First-principles data

Formula  Symmetry  Case  Functional  Remark  Result
Zr5Sn3Se  P63/mcm  r2SCAN structure  r2SCAN + SOC  -  ρλ along the a axis at constant λ 48.2 ×10⁻¹⁶ Ω m²; ρλ along the c axis at constant λ 24.9 ×10⁻¹⁶ Ω m²; resistivity × mean free path (constant MFP, based on direction-averaged conductivity) 36.7 ×10⁻¹⁶ Ω m²
reaction Mo((CH3)3CN)2(N(CH3)2)2* + O* → Mo((CH3)3CN)2(CH3NCH2)(N(CH3)2)* + OH* on Mo(110) precovered with 4.6 O per nm²  -  supercell area of 1.75 nm²  harmonic transition-state theory on rev-vdW-DF2  this method missed its lab check on clean surfaces' barriers; may be too fast, as any rise to the separated fragments isn't counted  log10 of the forward reaction rate per site in s⁻¹ at unit coverages and 200 °C -3.1; log10 of the forward reaction rate per site in s⁻¹ at unit coverages and 300 °C -0.4; log10 of the forward reaction rate per site in s⁻¹ at unit coverages and 400 °C 1.5
IrHF2 → IrHF + F (gas phase)  -  -  PBE0-D3(BJ)//ωB97X-D3(BJ)  not checked against measurements; a ground state's spin is unsure  bond dissociation energy at 0 K 4.73 eV
AlN(0001) with OH and H2O coadsorbed on first-layer Al at fractional coverages of 0.75 and 0.25, respectively  -  etch step *Al + *OH + HF(g) + HF(g) → *Al-F + HF(g) + H2O(g) (HF turning OH into H2O, with a second HF as the proton's relay), cell area 1.00 nm²  rev-vdW-DF2//r2SCAN+rVV10  not checked against measurements; other bonds change too; the polar slab has an unscreened field; the surface is metastable, as it has a lower form  total adsorption energy of the two co-adsorbed reactants (negative for exothermic adsorption) -1.59 eV; relative energy of the separated products (separated reactants = 0) -0.38 eV; reaction energy ΔEr (free reactants to adsorbed products, desorption excluded) -1.56 eV; E(both gaseous products desorbed) − E(both adsorbed) 1.18 eV
bare Cu(111)  -  Cl atom (in Cl3Si; bonded to Si, and to Cu of the surface) of reacted SiCl4 (split into Cl3Si (on Cu) and Cl (on Cu)), coverage 1.14 per nm²  RPBE ΔSCF on r2SCAN+rVV10 geometries  not checked against measurements; other products may be lower  ΔEB(Cl 2p3/2) relative to Si-bonded Cl in SiCl4 gas with the surface's pre-adsorption work function added -3.03 eV
bare Ru(0001)  -  O atom (in C9H10O3Ru; bonded to C) of reacted tricarbonyl(2,3-dimethylbutadiene)ruthenium (split into C8H10O2Ru (on Ru) and CO (on Ru)), coverage 0.99 per nm²  r2SCAN ΔSCF on r2SCAN+rVV10 geometries  not checked against measurements; other products may be lower  initial-state part of the O 1s shift (relative to O bonded to C in gaseous Ru(dmbd)(CO)3, after adding the adsorbate-free surface's work function) 0.50 eV
the gas-phase reaction Al(CH3)3 + SiH(OSiH3)3 → Al(Si(OSiH3)3)(CH3)2 + CH4  -  second reactant: a molecular model of a hydride; surface modeled: silica  PBE0-D3(BJ)//ωB97X-D3(BJ)  not checked against measurements; the new group bends back onto the metal, which a surface may not allow  enthalpy of reaction at 298 K -3.9 kJ/mol
antiparallel-stacked SnSe2 bilayer in the AbC AcB configuration  -  under a normal load of 1 GPa, stacking sequence read from the bottom, uppercase = anion  r2SCAN+rVV10  not checked against measurements  E_VBM − E_vac(top) at 0.29 of the way from Γ to M -6.279 eV; proportion of the valence-band-edge state localised in layer 1 from the bottom 59 %; proportion of the valence-band-edge state localised in layer 2 from the bottom 41 %; CBM at M vs. vacuum (top surface) -5.322 eV; fraction of the CBM state localized on layer 1 from the bottom 34 %; fraction of the CBM state localized on layer 2 from the bottom 66 %
gas-phase dissociative electron attachment e⁻ + La(OMe)2 → La(OMe) + OCH3⁻  -  -  B2GP-PLYP-D3(BJ)//ωB97X-D3(BJ)  not checked against measurements  minimum energy thermochemically required for the reaction at 0 K 3.15 eV
CH2CHCHCH2/Ir(211) adsorption system  -  -  detailed balance with unit sticking on rev-vdW-DF2  this method missed its lab check on binding energies  log10 of the rate constant for desorption in s⁻¹ at 200 °C -17.3; log10 of the rate constant for desorption in s⁻¹ at 300 °C -11.2; log10 of the rate constant for desorption in s⁻¹ at 400 °C -6.9
t-Hf0.5Zr0.5O2 (P42/nmc) with 9.38% N on the anion sites and 4.69% compensating O vacancies (per O site)  -  σ = 0, single SQS configuration, Hf16Zr16O55N6  r2SCAN+rVV10  -  theoretical density 8.290 g/cm3; effective polar phonon frequency 243 1/cm
monoclinic HfO2  P21/c  As on O's site, threefold O site, charge -1, As relaxed off the site, no free-carrier scattering, 1e20 defects/cm³, averaged over directions  PBEsol (partly with r2SCAN force constants) + T-matrix and Boltzmann transport  the same calculation in r2SCAN missed its lab check on dopants that give free carriers; the defect's scattering is probably a little low; the host's anharmonic force constants fit less well than usual  kL (T = 200 K) 13.5 W/m-K; kL (T = 400 K) 7.52 W/m-K; kL (T = 600 K) 5.42 W/m-K